compound & space group & case & method & remark & result \\
\hline
Pb$_{7}$S$_{5}$SeTe & Imm2, no. 44 & neutral missing sulfur atom (v$_{S}$) (site 3 of 5), supercell size: 28 atoms & DFT (r2SCAN) & - & computed maximum bandgap in the neighbourhood of the Fermi energy 0.541 eV; computed energy gap between occupied and unoccupied states 0.541 eV \\
Y-Au-Zn compound Y$_{2}$AuZn & Fm$\bar{3}$m, no. 225 & (110) surface, d$_{slab}$ = 10.0 Å & DFT (LDA) & - & work function Φ 3.65 eV \\
Ca-Ag-Ga compound CaAg$_{2}$Ga$_{2}$ & P4/nmm, no. 129 & (100) surface, d$_{slab}$ = 8.6 Å & GAM & doubtful: it includes the strain energy of another functional's geometry & surface energy 0.56 J m-2 \\
TiTaB3 & Cmcm & neutral Ta-on-Ti antisite, 50-atom cell, from the pure elements & MACE-MPA-0 (machine-learned potential) & - & energy of formation 0.76 eV \\
orthorhombic cesium lead bromide & - & - & DFT (r2SCAN) & - & electron effective mass m* 0.67 m_0 \\
cesium tetrafluoroborate & Pnma, no. 62 & radium on the cesium site (Ra$_{Cs}$), 1 in every 4 substituted & hybrid DFT (HSE06) & doubtful & cell spin magnetic moment 0.333 μB; largest atomic spin magnetic moment 0.033 μB \\
scandium ruthenium nitride Sc$_{7}$RuN$_{8}$ & Fmmm, no. 69 & close dopant pair & hybrid DFT (HSE06) & - & DOS near E$_{F}$ (about ±0.4 eV) 0.044 states/eV per atom; near-E$_{F}$ spin polarization -87.71 %; cell spin magnetic moment 2 μB; largest atomic spin magnetic moment 0.751 μB \\
MgCu$_{2}$SiSe$_{3}$Te & Cm, no. 8 & antimony on the silicon site (Sb$_{Si}$), 1 in every 4 substituted & DFT (r2SCAN) & - & a-axis lattice constant 8.220 Å; b-axis lattice constant 8.225 Å; c 7.018 Å; average distance from the impurity site to the 4 nearest atoms 2.719 Å; change in average atomic volume 2.777 % \\
Zn2GeSiN4 & Pm & neutral N-on-Zn antisite (4-fold site), 32-atom cell & OFR2 & - & cell spin magnetic moment 1 μB; largest atomic spin magnetic moment 0.429 μB \\
magnesium indium bromide MgInBr$_{3}$ & Pnma, no. 62 & (001) surface, d$_{slab}$ = 7.6 Å & DFT (LDA) & doubtful: it includes the strain energy of another functional's geometry & surface energy 0.16 J m-2 \\
Pt-Al compound Pt$_{5}$Al & P4/mmm, no. 123 & (110) surface, d$_{slab}$ = 5.9 Å & r2SCAN+SOC & - & DOS near E$_{F}$ (about ±0.2 eV) 1.039 states/eV per atom \\
Y2Pd2In & - & (100) film, about 8 Å thick, with Pt for the outermost Pd & PBEsol+DMFT & - & maximum PM-phase persistent d-shell moment 0.022 μB; maximum equal-time d-shell moment 0.758 μB; quasiparticle mass enhancement 1.002 \\